4H-SiC (space group P6_3mc), Be_Si-Cl_C complex, 4H polytype, charge 0, spin 1/2, on the hexagonal site of C and the quasi-cubic site of Si, about C1 symmetry, nucleus: Be with 3 C at 1.80 to 1.81 Å and 1 Cl at 2.23 Å, part of the defect, 3.89 Å from the atom with the most spin by HSE06 -> ⁹Be hyperfine tensor principal value of least absolute size 0.07 MHz, ⁹Be hyperfine tensor principal value intermediate in absolute size 0.11 MHz, ⁹Be hyperfine eigenvalue with the largest magnitude -0.21 MHz
AlN, Be_Al-Ge_Al complex, charge +1, spin 1/2, about C1 symmetry, nucleus: Be with 3 N at 1.70 to 1.77 Å, part of the defect, 2.56 Å from the atom with the most spin by HSE06 -> ⁹Be hyperfine tensor principal value of least absolute size 0.32 MHz, ⁹Be hyperfine tensor principal value intermediate in absolute size 2.15 MHz, ⁹Be hyperfine eigenvalue with the largest magnitude 2.21 MHz
C (space group Fd-3m), Be on C's site next to N on C's site, charge +1, spin 1, about C3v symmetry, nucleus: Be with 1 N at 1.59 Å and 3 C at 1.71 Å, part of the defect, 1.71 Å from the atom with the most spin by HSE06 -> ⁹Be hyperfine tensor principal value of least absolute size 1.29 MHz, ⁹Be hyperfine tensor principal value intermediate in absolute size 1.29 MHz, ⁹Be hyperfine eigenvalue with the largest magnitude 6.96 MHz